Task: estimate the r2SCAN+rVV10 result for the reaction SiHCl3(g) → SiCl3* + H* (dissociative adsorption) at the two atoms of one dimer (bare Si and bare Si) on clean Si(001)-(2×1) (surface cell area 2.36 nm²).
Answer: transition-state interatomic distance of the Si–Si bond made in the reaction 3.01 Å, TS distance between the H and Si atoms that become bonded 1.71 Å, R(Si-H) in the transition-state geometry, bond broken 1.59 Å and ν_i(TS), lower bound 119 cm-1

Task: estimate the ωB97X-D3(BJ) result for the transition state of the gas-phase reaction CoCp(CO)2 + SiH(NH2)3 → CoH(CO)2 + Si(NH2)3(cyclo[CHCHCHCHCH]) (triplet path; second reactant: a molecular model of a hydride on nitride; surface modeled: silicon nitride) (remark: another of the model's groups binds in the highest saddle, which may lie too low).
Answer: forming Si–C bond length 2.28 Å and forming-bond Si-C Mayer BO 0.47

Q: What does rev-vdW-DF2 give for the reaction Al(acac)(CH3)* → Al(acac)* + CH3* on Rh(211) (acac: acetylacetonate) (remark: this method puts whole depositions too far uphill)?
A: The ΔE_rxn (species adsorbed separately) is -0.45 eV.

Q: What does r2SCAN + defect scattering theory give for Al2Lu [Fd-3m] (remark: not checked against measurements; this defect holds the excess only above a site fraction of about 2e-13 at 400 °C)?
A: The off-stoichiometry residual resistivity coefficient per at.% Lu excess, for Lu atoms occupying Al sites at low defect concentration is 37.5 uOhm cm.

Task: estimate the DFT-r2SCAN result for an O atom (bonded to 1 In, 1 Ga and 2 Zn at 1.94 to 2.19 Å) (the higher in coupling of 2 such) in non-crystalline In–Ga–Zn oxide with [In]:[Ga]:[Zn] = 1:3:2 (quenched structure 3, no defects) (remark: such values missed their lab check; a learned potential made the glass).
Answer: electric quadrupole coupling constant C_Q of the O-17 nucleus 2.76 MHz and quadrupole asymmetry parameter η 0.89

Task: estimate the r2SCAN-D4//ωB97X-D3(BJ) result for the gas-phase dissociative ionization e⁻ + Si(nBu)Cl2 → SiCl2⁺ + nBu + 2 e⁻ (remark: not checked against measurements).
Answer: thermochemical reaction threshold ΔE(0 K) 11.33 eV

Q: What does ωB97M-V//ωB97X-D3(BJ) give for gaseous TaF5(CO) (name: carbonylpentafluorotantalum) (remark: not checked against measurements; probably too low, as the hole spreads too widely)?
A: The vertical IP is 14.39 eV.

Q: What does r2SCAN + Boltzmann transport with a constant mean free path give for Sn2Ni4Ca [I4/mcm, No. 140] (geometry optimized at the r²SCAN level) (remark: this method missed its lab check; so anisotropic that a polycrystal's value can lie far from the mean)?
A: The weak-field ordinary Hall coefficient at 295 K with the magnetic field along the a axis is -2.29 ×10⁻¹⁰ m³/C, the low-field ordinary Hall coefficient R_H at 295 K for B ∥ c is -3.68 ×10⁻¹⁰ m³/C and the ordinary Hall effect (OHE) coefficient averaged over orientations at 295 K (weak field, negative for electrons) is -2.75 ×10⁻¹⁰ m³/C.

Task: estimate the HSE06-D3(BJ)//r2SCAN+rVV10 result for an inhibitor layer of ethanol (bound by EtOH + OH* → C2H5O* + H2O) on a-TiO2 slab with 4.1 surface OH per nm² (1.46 nm² surface unit cell) (remark: r2SCAN+rVV10 missed its lab check on layers' densities and losses; one patch of a glass that a learned potential made; sensitive to the site).
Answer: saturation coverage θ_sat (filled until no sites remain or further molecules gain over 0.6 eV less than the first) 4.1 molecules per nm²

Task: estimate the r2SCAN+rVV10 result for Ta(OEt)5 adsorbed on hydroxylated α-Al2O3(0001), with 15.3 bridging OH per nm² (molecular adsorbate, areal density 0.73 nm⁻²).
Answer: energy cost of deforming the surface to its adsorbed geometry 0.69 eV, molecular deformation energy on adsorption 1.30 eV, adsorbate-surface interaction energy relative to the deformed fragments -4.01 eV and ΔE_c,nl on adsorption (nonlocal dispersion term) -0.99 eV

Task: estimate the ωB97X-D3(BJ) result for gaseous Hf(NMe2)2(OiPr)⁻ (singlet, anion of: bis(dimethylamido)(isopropoxo)hafnium).
Answer: ZPE 7.049 eV

Task: estimate the DFT-r2SCAN result for a Ga atom (with a share of the trapped electrons; neighbours O at 1.88, 1.94, 2.04 and 2.07 Å; nearest metal Ga at 2.60 Å; 1.63 Å from the defect) at an O vacancy (charge 0; the missing O was bonded to 3 Ga; nearest metals Ga at 1.4 Å, Ga at 1.6 Å, Ga at 2.1 Å, Ga at 3.0 Å and Ga at 3.4 Å) in amorphous form of Ga2O3 (remark: a learned potential made the glass).
Answer: sphere-projected s population difference for the same atom (defective minus defect-free) 0.07